Simulation summary

| Formula | Symmetry | System | Theory | Remark | Result |
|---|---|---|---|---|---|
| SrBaAl2 | Amm2 | - | HSE06 | without LO-TO splitting | highest Γ-point phonon frequency 294 cm^-1 |
| Ba₃MoO₆ | C2/m, no. 12 | ε_biax = -0.75% in the (001) plane | GGA-PBEsol | - | theoretical minimum direct band gap 2.454 eV |
| Sc₂In₂GaN₅ | R-3m, no. 166 | - | GGA-PBEsol | - | heat of formation -0.75 eV atom⁻¹ |
| KTlPb₂Br₆ | R3, no. 146 | - | B3PW91 | - | theoretical VBM–CBM gap 3.57 eV |
| Al₃Ge | Fm-3m, no. 225 | - | GGA-PBEsol | - | frequency of the lowest Γ-point optical mode (negative values denote imaginary frequencies) 129.6 cm^-1 |
| Ti₂PtPd | P4/mmm, no. 123 | - | optB86b-vdW | - | theoretical VBM–CBM gap 0.00 eV |
| GaSiO₃ | P-31m, no. 162 | +0.75% shear, axes [0001] and [11-20] | GGA-PBEsol | - | frequency of the lowest Γ-point optical mode (negative values denote imaginary frequencies) 182.6 cm^-1; mean electronic dielectric constant ε_∞ 3.553; mean long-wavelength refractive index 1.885 |
| Cd₈S₂Te₅Se | P1, no. 1 | - | r²SCAN | - | hole effective mass (harmonic mean over directions) 0.295 m₀; highest zone-center phonon frequency of the computed cell 260.0 cm^-1; mixing enthalpy with respect to Pmn21 Cd₄SSe₃ and Pmn21 Cd₄STe₃ 3.127 meV atom⁻¹ |
| AlGaSnI6 | R3 | +1% uniaxial strain along [1-100] | vdW-DF-cx | - | theoretical VBM–CBM gap 2.11 eV |
| CaAl₂Se₄ | I422, no. 97 | - | LDA | - | theoretical VBM–CBM gap 2.49 eV |
| CdHg2ZnSTe3 | Amm2 | - | GGA-PBEsol | - | average volume per atom 30.3 Å^3/atom |
| Mg₂ZnSSe₂ | P3m1, no. 156 | - | GGA-PBEsol | without LO-TO splitting | highest Γ-point phonon frequency 373 cm^-1 |
| TaPtS3Se | P3m1 | - | HSE06+D3(BJ) | doubtful: the cell is unstable against strain in DFT | G_Hill 24.13 GPa; modulus of elasticity (Hill average) 63.82 GPa; C11 143.8 GPa; C12 63.79 GPa; C13 20.10 GPa; C33 81.57 GPa |
| CsMg4PAs2 | P4/mmm | +2% biaxial strain in the (100) plane | r²SCAN | without LO-TO splitting | highest Γ-point phonon frequency 319 cm^-1 |
| GaAl₆P₇ | R3m, no. 160 | - | GFN1-xTB (tight binding) | - | average volume per atom 21.6 Å^3/atom |
| infinite-layer LaNiO₂ | - | ε_biax = -2.4% in the (001) plane | LDA+U | doubtful | frequency of the lowest Γ-point optical mode (negative values denote imaginary frequencies) 67.75 cm^-1 |